First-principles data

DFT (r2SCAN) run on monoclinic Cs2NiRhS4 (P2/m), 3 + 3 superlattice finished: mean distance from Rh to its 6 nearest neighbours = 2.420 Å, mean distance from Ni to its 6 nearest neighbours = 2.420 Å